First-principles data

We ran r2SCAN on monoclinic La7B [No. 12] and found that its enthalpy of formation is -0.08 eV atom⁻¹.
When Sc3AlCrN5 [Cm] is calculated with r2SCAN, the enthalpy of formation is -1.78 eV atom⁻¹.